Computed values

GGA-PBEsol run on monoclinic ordered Mg0.125Cd0.125Zn0.75O (Cm, #8), +0.5% biaxial strain in the (001) plane finished: volume per atom = 12 Å³ per atom
LDA run on trigonal HgCd5Se6 (P-3m1, #164) finished: volume per atom = 22 Å³ per atom
GGA-PBEsol run on cubic Au4PF (P-43m, #215) finished: volume per atom = 22 Å³ per atom
GGA-PBEsol run on trigonal In3As2Sb (P3m1, #156) finished: volume per atom = 30 Å³ per atom
GGA-PBE run on monoclinic ordered Hf0.25Zr0.75S2 (C2/m, #12) finished: volume per atom = 20 Å³ per atom
GGA-PBEsol run on PtPd3Si4 (P4mm) finished: volume per atom = 14 Å³ per atom
SevenNet-0+D3(BJ) (machine-learned potential) run on GaAlWO6 (P-421m), -0.5% biaxial strain in the (001) plane finished: volume per atom = 10 Å³ per atom
MACE-MPA-0 (machine-learned potential) run on rhombohedral TaLi7O6 (R3, #146) finished: volume per atom = 10 Å³ per atom